{"formula": "Er2Ni2Sn", "sg": "P4/mbm", "xc": "r²SCAN with the coupling to phonons", "linear specific heat coefficient at the r2SCAN level [mJ/(mol K²)]": 8.87}